rhombohedral AlInO6Zn3 in R3m / Boltzmann equation in r2SCAN / ratio of coherence conductivity κ_c to total lattice thermal conductivity κ_L at 300 K (BTE with the r2SCAN functional): 1.00 % / ratio of largest to smallest principal lattice thermal conductivity at 300 K from the phonon Boltzmann equation at the r²SCAN level: 2.06 / minimum principal component of κ_ph(300 K) from the BTE at the r²SCAN level: 14.87 W/m·K / mean phonon Γ/ω at 300 K (r2SCAN BTE): 1.00 % / mean κ_lat at T = 300 K obtained by solving the phonon Boltzmann equation with r2SCAN force constants: 25.35 W/m·K / mean phonon thermal conductivity κ_ph at 300 K and 20 nm grain size calculated with the r2SCAN functional: 6.37 W/m·K
hexagonal lutetium scandate in P63cm / r2SCAN / LTC in the direction of easiest heat flow at 300 K from the phonon Boltzmann equation at the r2SCAN level: 9.25 W/m·K